Within vdW-DF-cx, Li4Rb2Br5Cl (C2, No. 5) is found to have a ΔEf of -1.95 eV atom⁻¹.
SnFr2I4(100) surface (I4/mmm, No. 139) (12.3 Å film) was studied in HISS, where its E_vac − E_VBM equals 5.23 eV.
Within r2SCAN, the point defect Pb_In in InAgMg2Te4 (I-42m, No. 121) (1 in 5) is found to have a substitution energy E_sub of 1.12 eV.
Within TASK, TaTiAlO6(100) surface (P42nm, No. 102) (9.2 Å film) is found to have an E_vac − E_VBM of 8.18 eV.